DFT results

| crystal | symmetry | case | method | remark | result |
|---|---|---|---|---|---|
| In4AlAs2Sb3(11-20) surface | R3m, #160 | film thickness 4.5 Å | r2SCAN | - | surface energy γ 0.41 J/m² |
| Sn2S3Se | P3m1, #156 | Al substitutional on Sn (Al(Sn)) (next to 3 S and 3 Se), with 12.5% aluminum | r²SCAN+D3(BJ) | - | lattice parameter along the a axis 3.645 Å; c 12.19 Å; average distance from the impurity site to the 6 nearest atoms 2.524 Å; volume change per atom -1.894 % |
| Ba2CuO3(001) surface | Immm, #71 | film thickness 13.0 Å | PBE+D3(BJ) | doubtful | average DOS within approximately ±0.2 eV of the Fermi level 0.111 states/eV per atom |
| hafnium(IV) oxide | - | (100) surface slab, slab thickness of about 10 Å | HSE06@PBE | - | electron affinity 2.91 eV |